DFT results

compound	system	theory	remark	cobalt 2p3/2 core-electron binding energy shift (ΔCEBE) from the same level in the substrate [eV]
clean Co(0001)	surface Co atom (bonded to 9 Co, and to F of the adsorbate; 0.1 Å above the adsorbate-free surface's top heavy atom; one of 6 alike) beside intact adsorbed WF6, surface concentration Γ = 1.19 nm⁻²	RPBE ΔSCF on r2SCAN+rVV10 geometries	its lab check passed, but had no case like this; partly dissociated, with a bond stretched by over 18%; about the mean of a spin-split line	-0.16